Calculated properties

DFT (r2SCAN) predicts that substitutional Ru at an Al site of the coincidence interface joining Al-terminated θ-phase CuAl2(001) to Ta-terminated WC-structured TaN(0001) (1.08 nm² of interface per solute atom, surface cell ratio 3:15, relative rotation 15°, residual TaN strain 0.1% / -3.7%) (remark: not checked against measurements; an idealized interface, with no sites tried inside the TaN) has a segregation energy at the most stable site, relative to a substitutional site in bulk CuAl2 (negative = favorable segregation) of -1.12 eV.